LDA predicts that Cu substituting for Ni in Ca4Ni (R-3m) (1 in 7) (remark: doubtful: it includes the strain energy of another functional's geometry) has a substitution energy E_sub of -0.03 eV.

r²SCAN predicts that an Au atom occupying a Ni lattice site (Au(Ni)) in CoPd2Ni (No. 187) (1-in-9 replacement) has a substitution energy E_sub of -0.30 eV.

HSE06 gives Ag substituting for Nb in NbPt2 (Immm) (1 in 9) (remark: doubtful: it includes the strain energy of another functional's geometry) a substitution energy E_sub of 3.08 eV.

PBEsol gives W substituting for Co in Mn2CoAl (F-43m) (1 in 8) (remark: doubtful) a substitution energy E_sub of 1.96 eV.

r²SCAN predicts that Zr substituting for Ta in TiTaCo2Al4 (P4mm) (1 in 4) has a substitution energy E_sub of -0.30 eV.

MACE-MPA-0 (machine-learned potential) gives Ti substituting for V in VNi2Ga (Fm-3m) (1 in 8) a substitution energy E_sub of -1.01 eV.

SOGGA predicts that a Ta atom occupying an Y lattice site (Ta(Y)) (site 1 of 2) in cubic yttrium oxide (No. 206) (1-in-16 replacement) (remark: doubtful) has a substitution energy E_sub of 4.94 eV.

PET-MAD-S 1.6 (machine-learned potential) gives Cl substituting for F in BaSrAg2Te2F2 (P4mm) (1 in 8) a substitution energy E_sub of 2.65 eV.